| Crystal | Space group | System | Functional | Mean density of states in a window of roughly ±0.2 eV centred on EF [states/eV per atom] | Total energy per atom referenced to zero strain [meV per atom] | Uniaxial stress (tension positive) [GPa] |
|---|---|---|---|---|---|---|
| Al4Ag5 | P-1, triclinic | +1.5% uniaxial deformation along [001], cell otherwise fixed | r2SCAN meta-GGA | 0.208 | 1.945 | 2.608 |